Relaxed structures from a DFT study of Al(C2H5)3 adsorbed on Al/Ni-terminated NiAl(110) precovered with 1.2 iPr-amd per nm²

They can include metastable forms and reference structures, such as a clean host or a free molecule. Learned potentials proposed many of the starting structures, and made any amorphous part.

A slab (Al57C22H49N4Ni56), relaxed in rev-vdW-DF2 with the first 56 atoms held:
188
Lattice="14.112 0 0 -4.704 11.6418 0 0 0 32.5" pbc="T T F"
Ni 0 0 6
Ni 7.056 0 6
Al 4.704 0.832 6
Al 11.76 0.832 6
Ni 2.352 1.663 6
Ni 9.408 1.663 6
Al 0 2.495 6
Al 7.056 2.495 6
Ni 4.704 3.326 6
Ni 11.76 3.326 6
Al 2.352 4.158 6
Al 9.408 4.158 6
Ni 0 4.989 6
Ni 7.056 4.989 6
Al -2.352 5.821 6
Al 4.704 5.821 6
Ni 2.352 6.652 6
Ni 9.408 6.652 6
Al 0 7.484 6
Al 7.056 7.484 6
Ni -2.352 8.316 6
Ni 4.704 8.316 6
Al 2.352 9.147 6
Al 9.408 9.147 6
Ni 0 9.979 6
Ni 7.056 9.979 6
Al -2.352 10.81 6
Al 4.704 10.81 6
Ni 3.528 0 8.037
Ni 10.584 0 8.037
Al 1.176 0.832 8.037
Al 8.232 0.832 8.037
Ni 5.88 1.663 8.037
Ni 12.936 1.663 8.037
Al 3.528 2.495 8.037
Al 10.584 2.495 8.037
Ni 1.176 3.326 8.037
Ni 8.232 3.326 8.037
Al -1.176 4.158 8.037
Al 5.88 4.158 8.037
Ni 3.528 4.989 8.037
Ni 10.584 4.989 8.037
Al 1.176 5.821 8.037
Al 8.232 5.821 8.037
Ni -1.176 6.652 8.037
Ni 5.88 6.652 8.037
Al 3.528 7.484 8.037
Al 10.584 7.484 8.037
Ni 1.176 8.316 8.037
Ni 8.232 8.316 8.037
Al -1.176 9.147 8.037
Al 5.88 9.147 8.037
Ni -3.528 9.979 8.037
Ni 3.528 9.979 8.037
Al 1.176 10.81 8.037
Al 8.232 10.81 8.037
Ni -0.001 4.999 10.007
Ni 7.054 4.997 10.011
Al -2.34 5.828 10.048
Al 4.717 5.828 10.047
Ni 2.36 6.657 10.029
Ni 9.414 6.655 10.029
Ni -2.36 8.313 10.029
Ni 4.697 8.312 10.028
Al 2.34 9.142 10.048
Al 9.395 9.14 10.048
Ni 0.002 9.972 10.009
Ni 7.057 9.969 10.008
Ni 0.023 0.007 10.073
Ni 7.079 0.01 10.076
Al 4.71 0.834 10.055
Al 11.764 0.832 10.054
Al -0.005 2.493 10.053
Al 7.049 2.494 10.057
Ni 4.68 3.319 10.075
Ni 11.735 3.318 10.074
Al 2.355 4.158 10.071
Al 9.407 4.156 10.073
Al 0 7.486 10.063
Al 7.056 7.483 10.064
Al -2.352 10.813 10.074
Al 4.702 10.81 10.069
Ni 2.354 1.666 10.192
Ni 9.406 1.662 10.191
Ni 1.138 3.338 11.942
Ni 5.913 11.625 11.943
Ni 5.878 1.661 11.991
Ni 12.936 1.663 11.979
Ni 8.193 3.336 11.95
Ni 3.569 5.024 11.954
Ni 10.623 5.021 11.952
Ni -1.176 6.66 11.986
Ni 5.881 6.656 11.987
Ni 1.176 8.312 11.986
Ni 8.232 8.308 11.986
Ni -3.568 9.945 11.954
Ni 3.491 9.951 11.954
Ni -1.135 11.637 11.951
Al -1.153 4.164 12.145
Al 5.899 4.16 12.156
Al 1.176 5.825 12.152
Al 8.235 5.821 12.162
Al 3.528 7.487 12.186
Al 10.584 7.483 12.187
Al -1.179 9.148 12.157
Al 5.878 9.144 12.16
Al 1.156 10.806 12.151
Al 8.209 10.804 12.15
Al 1.184 0.833 12.408
Al 8.243 0.845 12.431
Al 3.519 2.484 12.432
Al 10.576 2.487 12.407
H 3.661 4.55 14.046
H 10.909 4.446 14.097
H -3.763 10.489 14.097
H 3.257 10.49 14.089
N 1.645 0.747 14.322
N 8.762 0.707 14.342
N 10.126 2.577 14.323
N 2.947 2.659 14.33
C 3.401 3.931 14.943
C 9.499 1.605 15.004
C 2.236 1.745 14.998
C 10.649 3.802 14.974
C -3.517 11.138 14.974
C 3.526 11.117 14.976
H 6.207 0.269 15.077
H 12.671 3.021 15.102
H 5.457 3.246 15.109
H 1.369 4.688 15.142
H 8.672 4.678 15.137
H -1.507 10.335 15.087
H 13.247 0.188 15.155
H 5.503 10.242 15.231
H 2.642 5.821 15.64
C 11.973 3.609 15.72
C 4.716 3.792 15.714
C 9.603 4.635 15.723
C 2.336 4.763 15.664
C 4.527 10.247 15.741
C -2.419 10.358 15.702
C 2.205 11.347 15.714
C 9.279 11.262 15.748
H 9.979 5.665 15.833
H 4.152 9.211 15.75
H -2.755 9.318 15.848
H -1.678 4.591 15.912
H 5.123 4.793 15.931
H 8.865 10.255 15.925
H 1.743 10.376 15.955
C 9.69 1.491 16.498
C 2.029 1.871 16.49
H -0.017 0.116 16.723
H 7.033 0.263 16.655
H 10.586 0.881 16.697
H 1.087 2.414 16.673
H 11.856 3.096 16.687
H 4.602 3.258 16.67
H 9.36 4.265 16.73
H 2.191 4.484 16.716
H -2.156 10.759 16.691
H 4.674 10.553 16.786
H 1.938 0.893 16.963
H 8.837 1.018 16.992
H 2.84 2.416 16.977
H 9.854 2.465 16.957
H 11.589 5.622 18.045
H -0.001 5.669 18.024
H -0.554 4.133 18.707
C -0.552 5.224 18.869
H 11.645 2.295 19.005
C -1.985 5.788 18.994
H -1.93 6.884 19.12
H 9.401 3.492 19.284
H 10.413 1.204 19.658
H 0.044 5.414 19.777
C 10.985 2.122 19.872
C 10.069 3.334 20.151
Al 11.111 4.985 20.49
H 11.637 1.896 20.732
H 9.404 3.104 21
C 11.296 5.713 22.317
H 11.074 6.796 22.283
H -1.74 5.671 22.577
H 9.385 5.117 23.216
C 10.464 5.037 23.418
H 10.69 3.962 23.495
H 10.641 5.476 24.412

A slab (Al57C22H49N4Ni56), relaxed in rev-vdW-DF2 with the first 56 atoms held:
188
Lattice="14.112 0 0 -4.704 11.6418 0 0 0 32.5" pbc="T T F"
Ni 0 0 6
Ni 7.056 0 6
Al 4.704 0.832 6
Al 11.76 0.832 6
Ni 2.352 1.663 6
Ni 9.408 1.663 6
Al 0 2.495 6
Al 7.056 2.495 6
Ni 4.704 3.326 6
Ni 11.76 3.326 6
Al 2.352 4.158 6
Al 9.408 4.158 6
Ni 0 4.989 6
Ni 7.056 4.989 6
Al -2.352 5.821 6
Al 4.704 5.821 6
Ni 2.352 6.652 6
Ni 9.408 6.652 6
Al 0 7.484 6
Al 7.056 7.484 6
Ni -2.352 8.316 6
Ni 4.704 8.316 6
Al 2.352 9.147 6
Al 9.408 9.147 6
Ni 0 9.979 6
Ni 7.056 9.979 6
Al -2.352 10.81 6
Al 4.704 10.81 6
Ni 3.528 0 8.037
Ni 10.584 0 8.037
Al 1.176 0.832 8.037
Al 8.232 0.832 8.037
Ni 5.88 1.663 8.037
Ni 12.936 1.663 8.037
Al 3.528 2.495 8.037
Al 10.584 2.495 8.037
Ni 1.176 3.326 8.037
Ni 8.232 3.326 8.037
Al -1.176 4.158 8.037
Al 5.88 4.158 8.037
Ni 3.528 4.989 8.037
Ni 10.584 4.989 8.037
Al 1.176 5.821 8.037
Al 8.232 5.821 8.037
Ni -1.176 6.652 8.037
Ni 5.88 6.652 8.037
Al 3.528 7.484 8.037
Al 10.584 7.484 8.037
Ni 1.176 8.316 8.037
Ni 8.232 8.316 8.037
Al -1.176 9.147 8.037
Al 5.88 9.147 8.037
Ni -3.528 9.979 8.037
Ni 3.528 9.979 8.037
Al 1.176 10.81 8.037
Al 8.232 10.81 8.037
Ni 0 4.999 10.01
Ni 7.055 4.998 10.008
Al -2.339 5.829 10.047
Al 4.716 5.827 10.048
Ni 2.359 6.656 10.029
Ni 9.416 6.655 10.028
Ni -2.358 8.313 10.028
Ni 4.696 8.311 10.028
Al 2.34 9.14 10.048
Al 9.395 9.14 10.048
Ni 0.001 9.97 10.009
Ni 7.056 9.969 10.009
Ni 0.024 0.008 10.077
Ni 7.079 0.008 10.073
Al 4.709 0.833 10.055
Al 11.765 0.832 10.054
Al -0.005 2.494 10.055
Al 7.05 2.493 10.055
Ni 4.681 3.317 10.074
Ni 11.737 3.319 10.074
Al 2.355 4.158 10.069
Al 9.409 4.155 10.073
Al 0 7.485 10.064
Al 7.056 7.483 10.063
Al -2.352 10.813 10.073
Al 4.701 10.81 10.069
Ni 2.354 1.664 10.192
Ni 9.407 1.661 10.19
Ni 1.144 3.342 11.943
Ni 8.192 3.333 11.948
Ni -1.136 11.633 11.948
Ni 5.913 11.625 11.942
Ni 5.88 1.663 11.985
Ni 12.935 1.664 11.982
Ni 3.567 5.018 11.955
Ni 10.626 5.023 11.953
Ni -1.175 6.659 11.986
Ni 5.881 6.657 11.985
Ni 1.176 8.31 11.986
Ni 8.231 8.309 11.986
Ni -3.568 9.946 11.953
Ni 3.49 9.946 11.953
Al 5.9 4.162 12.147
Al 1.157 10.805 12.149
Al 8.209 10.804 12.15
Al -1.152 4.163 12.15
Al 1.18 5.824 12.162
Al 8.235 5.821 12.155
Al 3.528 7.482 12.188
Al 10.585 7.485 12.186
Al -1.178 9.146 12.159
Al 5.877 9.143 12.161
Al 1.185 0.839 12.411
Al 8.24 0.838 12.425
Al 3.519 2.483 12.431
Al 10.575 2.487 12.41
H 3.854 4.462 14.109
H 10.83 4.475 14.088
H -3.766 10.491 14.083
H 3.247 10.483 14.092
N 1.656 0.743 14.322
N 8.749 0.703 14.341
N 3.015 2.617 14.349
N 10.09 2.588 14.321
C 9.471 1.611 15.004
C 2.276 1.72 15.007
C 3.572 3.834 14.99
C 10.564 3.836 14.968
C -3.525 11.137 14.965
C 3.516 11.112 14.977
H 6.186 0.236 15.067
H 13.242 0.202 15.121
H 5.587 3.017 15.069
H 8.567 4.678 15.053
H -1.519 10.323 15.101
H 12.6 3.101 15.179
H 5.498 10.246 15.234
H 1.619 4.758 15.251
C 4.887 3.56 15.727
C 9.473 4.641 15.679
H 4.152 9.209 15.75
C 4.521 10.247 15.743
C -2.442 10.343 15.703
C 2.195 11.343 15.717
C 9.261 11.266 15.721
C 11.872 3.698 15.756
C 2.592 4.72 15.766
H 2.996 5.745 15.789
H 9.828 5.675 15.822
H -2.785 9.304 15.83
H -1.807 4.7 15.916
H 8.837 10.263 15.888
H 5.357 4.515 16.017
H 1.75 10.37 15.988
C 9.662 1.498 16.497
C 2.063 1.842 16.497
H 7.02 0.29 16.64
H 4.747 2.958 16.639
H -0.044 0.116 16.7
H 10.579 0.918 16.694
H 1.154 2.441 16.674
H 11.739 3.224 16.741
H 9.191 4.25 16.668
H -2.194 10.732 16.701
H 2.433 4.407 16.806
H 4.667 10.552 16.788
H 1.907 0.871 16.966
H 8.825 0.995 16.984
H 2.899 2.334 17.001
H 9.789 2.475 16.963
H 7.518 2.555 18.936
H 4.362 2.791 18.946
H 6.552 1.082 19.1
H 1.965 3.63 19.281
H 8.283 1.053 19.487
C 7.365 1.661 19.565
H 3.139 4.875 19.734
C 3.912 2.832 19.956
C 2.775 3.867 19.99
H 3.497 1.814 20.106
C 7.04 2.038 21.022
H 2.318 3.941 20.989
Al 5.365 3.061 21.277
H 7.888 2.587 21.472
H 6.956 1.114 21.63
H 4.921 5.291 22.386
C 5.116 4.285 22.806
H 4.167 4.02 23.308
H 7.204 4.672 23.369
C 6.256 4.361 23.835
H 6.443 3.386 24.31
H 6.043 5.079 24.644

A slab (Al56C16H34N4Ni56), relaxed in rev-vdW-DF2 with the first 56 atoms held:
166
Lattice="14.112 0 0 -4.704 11.6418 0 0 0 27.5" pbc="T T F"
Ni 0 0 6
Ni 7.056 0 6
Al 4.704 0.832 6
Al 11.76 0.832 6
Ni 2.352 1.663 6
Ni 9.408 1.663 6
Al 0 2.495 6
Al 7.056 2.495 6
Ni 4.704 3.326 6
Ni 11.76 3.326 6
Al 2.352 4.158 6
Al 9.408 4.158 6
Ni 0 4.989 6
Ni 7.056 4.989 6
Al -2.352 5.821 6
Al 4.704 5.821 6
Ni 2.352 6.652 6
Ni 9.408 6.652 6
Al 0 7.484 6
Al 7.056 7.484 6
Ni -2.352 8.316 6
Ni 4.704 8.316 6
Al 2.352 9.147 6
Al 9.408 9.147 6
Ni 0 9.979 6
Ni 7.056 9.979 6
Al -2.352 10.81 6
Al 4.704 10.81 6
Ni 3.528 0 8.037
Ni 10.584 0 8.037
Al 1.176 0.832 8.037
Al 8.232 0.832 8.037
Ni 5.88 1.663 8.037
Ni 12.936 1.663 8.037
Al 3.528 2.495 8.037
Al 10.584 2.495 8.037
Ni 1.176 3.326 8.037
Ni 8.232 3.326 8.037
Al -1.176 4.158 8.037
Al 5.88 4.158 8.037
Ni 3.528 4.989 8.037
Ni 10.584 4.989 8.037
Al 1.176 5.821 8.037
Al 8.232 5.821 8.037
Ni -1.176 6.652 8.037
Ni 5.88 6.652 8.037
Al 3.528 7.484 8.037
Al 10.584 7.484 8.037
Ni 1.176 8.316 8.037
Ni 8.232 8.316 8.037
Al -1.176 9.147 8.037
Al 5.88 9.147 8.037
Ni -3.528 9.979 8.037
Ni 3.528 9.979 8.037
Al 1.176 10.81 8.037
Al 8.232 10.81 8.037
Ni 7.049 0.007 10.021
Al 11.765 0.846 10.05
Ni 9.407 1.693 10.003
Ni 11.773 3.326 10.049
Ni 2.338 6.641 10.025
Ni 9.427 6.653 10.006
Al 7.069 7.503 10.028
Ni -2.348 8.305 10.028
Al 2.333 9.129 10.031
Ni -0.03 9.967 10.018
Al -2.383 10.798 10.011
Al 4.706 0.849 10.09
Ni 2.371 1.659 10.075
Al 0.009 2.487 10.079
Al 7.038 2.497 10.107
Al 2.343 4.147 10.053
Al 9.423 4.171 10.056
Ni -0.002 4.972 10.052
Ni 7.044 4.993 10.069
Al -2.343 5.817 10.066
Al 4.7 5.836 10.073
Al -0.007 7.468 10.07
Ni 4.72 8.351 10.056
Al 9.406 9.15 10.06
Al 4.71 10.828 10.077
Ni 9.383 11.632 10.063
Ni 4.705 3.335 10.174
Ni 7.062 9.999 10.189
Ni 10.621 0.076 11.948
Ni 5.929 6.747 11.943
Ni 8.233 8.312 11.948
Ni 3.459 9.966 11.923
Ni -1.264 11.549 11.911
Ni 12.922 1.642 11.998
Ni 1.206 3.325 12.018
Ni 8.277 3.376 11.965
Ni 3.474 4.987 11.954
Ni 10.61 4.998 11.993
Ni -1.181 6.629 12.004
Ni 1.165 8.295 11.982
Ni -3.525 9.983 11.959
Al 8.248 0.863 12.12
Ni 5.885 1.613 12.074
Al 8.275 5.86 12.127
Al 3.523 7.47 12.136
Al 1.158 10.765 12.068
Al 1.151 0.838 12.153
Al 10.587 2.514 12.208
Al -1.163 4.136 12.205
Al 1.17 5.817 12.21
Al 10.582 7.491 12.181
Al -1.189 9.103 12.183
Al 3.551 2.515 12.342
Al 5.894 4.249 12.272
Al 5.853 9.189 12.401
Al 8.221 10.797 12.495
H 3.756 0.226 13.819
N 4.745 2.013 14.01
H 3.863 10.207 13.956
N 5.795 4.069 14.219
H 6.237 6.056 14.239
N 5.823 9.73 14.283
N 8.056 10.341 14.435
H -4.07 10.828 14.417
C 4.201 0.793 14.68
H 1.435 11.435 14.739
C 5.417 2.928 14.772
H 8.329 4.727 14.867
C 4.493 10.038 14.871
H 9.608 0.524 14.977
H 2.229 1.637 15.014
C 6.214 5.252 15.01
H 3.81 7.985 15.02
C 6.941 9.919 15.021
H 0.056 10.431 15.231
C 9.296 10.599 15.207
H 9.809 8.491 15.345
C 0.486 11.445 15.299
H -0.394 1.105 15.365
H 4.174 5.774 15.514
C 3.006 1.094 15.576
C 7.637 5.198 15.582
C 3.766 8.914 15.606
C 4.472 11.375 15.612
H 2.702 9.185 15.709
H 8.136 0.007 15.846
H 7.992 6.227 15.759
H 2.581 0.139 15.917
C 13.837 0.24 16.037
C 5.15 5.694 16.015
C 9.903 9.404 15.953
H 6.728 1.899 16.074
H -3.132 9.587 16.1
C 5.863 2.577 16.168
H 5.419 6.683 16.412
H 0.708 11.64 16.357
H 3.25 1.689 16.468
H 7.711 4.654 16.535
H 7.306 8.479 16.532
C 6.914 9.508 16.476
H 4.156 8.705 16.613
H 5.027 11.357 16.561
H 12.954 0.211 16.689
H 0.603 0.41 16.674
H 6.201 3.453 16.716
H 5.099 2.069 16.759
H 5.039 5.014 16.871
H 9.464 9.22 16.942
H 5.896 9.485 16.864
H 7.527 10.133 17.13
